First-principles data

| Formula | Space group | Case | Theory | Remark | Result | expt. |
|---|---|---|---|---|---|---|
| monoclinic HZO | Pc | Y at the Hf position, net spin 1 μB at charge 0 and 0 μB at charge -1 | hybrid DFT (HSE06) | the same atoms are lower as another defect; the host itself traps this carrier about as well | ε(-/0) − Ev 0.62 eV; Ec − ε(-/0) 5.00 eV | - |
| gallium nitride | - | Mn at the Ga position, net spin 2 μB at charge +2 and 3 μB at charge +1 | HISS | this method missed its lab check | ε(+/2+) − Ev 0.43 eV; Ec − ε(+/2+) 3.63 eV | - |
| an extra Zn atom in amorphous SiOₓ with x = 1.5 | - | mean over cells' lowest sites | DFT (r2SCAN) | not checked against measurements; the glass is a bond-switching model | ε(0/2+) − Ev 0.41 eV | - |
| cubic aluminum phosphide | - | W at the Al position | DD-RSH-CAM | spin-orbit coupling matters here, and is left out; less sure for a partly filled d or f shell | ε(0/+) − Ev 1.73 eV; Ec − ε(0/+) 0.76 eV | - |
| sinoite (disilicon dinitride oxide) | - | Zn at the Si position | DD-RSH-CAM | the host's gap may be too wide | ε(+/2+) − Ev 0.75 eV; Ec − ε(+/2+) 7.36 eV; ε(0/+) − Ev 1.54 eV; Ec − ε(0/+) 6.57 eV; ε(-/0) − Ev 2.34 eV; Ec − ε(-/0) 5.77 eV | - |
| excess Ru atom in non-crystalline LaAlO₃ | - | mean over cells' lowest sites | DD-PBE0 on r2SCAN geometries | not checked against measurements; a learned potential made the glass | ε(3+/4+) − Ev 2.05 eV; ε(2+/3+) − Ev 2.76 eV; ε(+/2+) − Ev 3.48 eV; ε(0/+) − Ev 4.28 eV; ε(-/0) − Ev 4.59 eV | - |
| m-hafnia | - | Si at the Hf position | G₀W₀@r2SCAN + r2SCAN relaxation energies | the host's gap may be too narrow; not converged with the cell's size; not checked against measurements | ε(2-/-) − Ev 5.13 eV | - |
| N interstitial impurity inside a free-standing octahedral (1T) SnSe₂ monolayer | - | - | r2SCAN+rVV10 + spin-orbit coupling | the same atoms are lower as another defect; such values missed their lab check | ε(+/2+) − Ev -0.44 eV; Ec − ε(+/2+) 1.52 eV; defect level ε(+2/+1) with respect to the vacuum level -6.74 eV; ε(0/+) − Ev -0.02 eV; Ec − ε(0/+) 1.10 eV; defect level ε(+1/0) with respect to the vacuum level -6.32 eV | - |
| low quartz (silica) | - | Pd at the Si position, net spin 2 μB at charge 0 and 1 μB at charge -1, in a metastable form at charge 0 | HISS | a lower state was found; this method missed its lab check | ε(-/0) − Ev 3.06 eV; Ec − ε(-/0) 5.91 eV | - |
| monoclinic zirconium dioxide | - | Te at the O position, on the O site with 4 Zr neighbours at a mean 2.21 Å, net spin 1 μB at charge +5 and 0 μB at charge +4, in a metastable form at charge +4 | HISS | it has rearranged away from the named sites; one charge is never the lowest (negative U); an unsure charge correction; this method missed its lab check | ε(4+/5+) − Ev 1.75 eV; Ec − ε(4+/5+) 4.38 eV | - |
| Cr on Zr's site in free-standing monolayer 1T-ZrS2 | - | - | r2SCAN+rVV10 | a shallow level, mostly set by the cell's size; depends on the cell's size; one charge is never the lowest in HSE06 (negative U); such values missed their lab check | ε(-/0) − Ev 0.20 eV; Ec − ε(-/0) 1.34 eV; defect level ε(0/-1) with respect to the vacuum level -6.60 eV | - |
| alpha-quartz GeO2 | P3121 | interstitial Ru | G₀W₀@r2SCAN + r2SCAN relaxation energies | a lower state may be missing; less sure for a partly filled d or f shell; the host's gap may be too narrow; not converged with the cell's size; not checked against measurements | ε(0/+) − Ev 4.42 eV | - |
| diamond cubic Si | Fd-3m | Ta on Si's site, net spin 0 μB at charge +1 and 1 μB at charge 0 | hybrid DFT (HSE06) | - | ε(0/+) − Ev 0.35 eV; Ec − ε(0/+) 0.79 eV | Si (Fd-3m): defect level above the valence band 0.58 eV (for Ta, donor), defect level below the conduction band 0.43 eV (for Ta, donor) |
| gamma-indium monoselenide | - | Cl at the Se position, on the 3a site with 3 In neighbours at a mean 2.65 Å | HSE06 + a hydrogenic model with r2SCAN's band mass | this method missed its lab check | ε(0/+) − Ev 1.14 eV; Ec − ε(0/+) 0.02 eV | - |
| isolated Mo adatom on an unsupported hBN monolayer | - | - | rev-vdW-DF2 | the electrons may not be bound; such values missed their lab check | ε(-/0) − Ev 4.45 eV; defect level ε(0/-1) with respect to the vacuum level -1.53 eV | - |
| HfSiO4 | I41/amd | vacancy of Si, net spin 1 μB at charge -1 and 2 μB at charge -2, in a metastable form at charge -1 | hybrid DFT (HSE06) | may be a broken-symmetry spin state; one charge is never the lowest (negative U); the spin is unsure | ε(2-/-) − Ev 2.27 eV; Ec − ε(2-/-) 4.97 eV | - |
| alpha-silicon nitride | - | Y at the Si position, on the 6c site with 4 N neighbours at a mean 1.74 Å | r2SCAN with HSE06 band edges | the carriers may be the host's own; a charge may not be stable; less sure for a partly filled d or f shell; the host's gap may be too narrow; this method missed its lab check | ε(0/2+) − Ev 0.30 eV; Ec − ε(0/2+) 5.83 eV | - |
| zinc-blende CdS | F-43m | Sb on Cd's site | r2SCAN with HSE06 band edges | a charge may not be stable; an unsure finite-size correction | ε(2+/3+) − Ev 0.19 eV; Ec − ε(2+/3+) 1.91 eV | - |
| 4H-silicon carbide | - | W interstitial, net spin 0 μB at charge +4 and 1 μB at charge +3 | hybrid DFT (HSE06) | an unsure charge correction | ε(3+/4+) − Ev 0.16 eV; Ec − ε(3+/4+) 2.98 eV | - |
| 3R-molybdenum disulphide | R3m | As interstitial | r2SCAN+rVV10 with HSE06 band edges | a lower state may be missing; a charge may not be stable; an unsure finite-size correction | ε(2+/3+) − Ev 0.24 eV; Ec − ε(2+/3+) 1.18 eV | - |
| 2H-molybdenum diselenide | P6₃/mmc | Ge at the Se position | hybrid DFT (HSE06) | - | ε(-/0) − Ev 0.52 eV; Ec − ε(-/0) 0.90 eV; ε(2-/-) − Ev 1.11 eV; Ec − ε(2-/-) 0.31 eV | - |
| anatase (titanium dioxide) | - | Cu at the Ti position | G₀W₀@r2SCAN + r2SCAN relaxation energies | less sure for a partly filled d or f shell; the host's gap is unsure; a doubtful quasiparticle; not converged with the cell's size; not checked against measurements | ε(2+/3+) − Ev 0.32 eV | - |
| bixbyite yttria | - | B at the O position | DD-RSH-CAM | a charge may not be stable; the carriers may be the host's own; the host's gap may be too wide | ε(2-/-) − Ev 6.45 eV; Ec − ε(2-/-) 0.63 eV; ε(3-/2-) − Ev 6.47 eV; Ec − ε(3-/2-) 0.61 eV | - |
| 2H-tungsten diselenide | - | Fe at the W position | r2SCAN+rVV10 with HSE06 band edges | less sure for a partly filled d or f shell; this method missed its lab check | ε(0/+) − Ev 0.33 eV; Ec − ε(0/+) 1.18 eV; ε(-/0) − Ev 0.77 eV; Ec − ε(-/0) 0.73 eV | - |